Calculated properties

SO$_{2}$ on hydroxylated α-quartz SiO$_{2}$(0001) with 9.7 geminal (Q2) silanols per nm², adsorbed as the whole molecule, 0.70 per square nanometre | r2SCAN+rVV10 | net Bader charge on the adsorbate -0.04 e | vacuum level shift on adsorption -0.19 eV
amorphous InGaZnO$_{4}$, Ga atom (with a share of the trapped electrons; neighbours O at 1.88, 1.99, 2.09 and 2.11 Å; nearest metal Zn at 2.41 Å; 4.67 Å from the defect) at interstitial H (charge -1; as a hydroxyl; nearest metals Zn at 2.5 Å, Zn at 2.6 Å, In at 2.6 Å, In at 2.8 Å and Ga at 2.9 Å) | r²SCAN (remark: such values missed their lab check; a learned potential made the glass; metals trap two of the electrons, and in HSE06 such forms are almost never as stable as charge +1; includes a lasting rearrangement of the glass) | quadrupole coupling C_Q of ⁷¹Ga -23.8 MHz | field-gradient asymmetry η 0.20
diamond cubic Si [Fd$\bar{3}$m, No. 227], Si vacancy paired with the F interstitial, M$_{tot}$ = 1 μ_B at q = 0, M$_{tot}$ = 2 μ_B at q = -1 | DD-r2SCAN (remark: a lower electronic state was found; the spin is unsure; such values missed their lab check) | vertical emission energy if radiative (electron capture at charge 0) 0.08 eV | vertical photoionization energy (electron release from charge -1) 0.42 eV | vertical emission energy if radiative (hole capture at charge -1) 0.73 eV | vertical photoionization energy (hole release from charge 0) 1.07 eV
monoclinic HfO2 [P21/c], P on O's site, charge 0, spin 1/2, on the O site with 3 Hf at a mean 2.08 Å, about C1 symmetry, nucleus: O with 4 Hf at 2.14 to 2.31 Å, 2.98 Å from the atom with the most spin | HSE (remark: this charge is never the stable one) | net p spin on the atom (in its PAW sphere) 0.016 electrons
hexagonal Ru [P6$_{3}$/mmc, No. 194], W substituting for Ru at the unstable stacking fault for 1/3[$\bar{1}$2$\bar{1}$0] slip on (10$\bar{1}$0) | r²SCAN (remark: not checked against measurements; the reference site may not be converged) | segregation energy (on the site nearest the fault plane, negative if bound) -0.230 eV
Mo(110) with half a monolayer of O adsorbed at three-fold hollows in a (2×1) pattern, surface Mo atom (bonded to O and 10 Mo, and to C of the adsorbate; 1.1 Å below the adsorbate-free surface's top heavy atom) beside intact adsorbed 3-hexyne, surface concentration Γ = 0.89 nm⁻² | r2SCAN ΔSCF on r2SCAN+rVV10 geometries (remark: its lab check passed, but had no case like this; a bond of the surface opens) | core-level Mo 3d5/2 binding energy (from the Fermi level, calibrated to one measured line) 228.23 eV | core-level Mo 3d5/2 binding-energy shift (relative to the substrate's own line) 0.34 eV | initial-state part of the Mo 3d5/2 shift (relative to the substrate's own line) 0.39 eV | final-state (screening) part of the Mo 3d5/2 shift (relative to the substrate's own line) -0.05 eV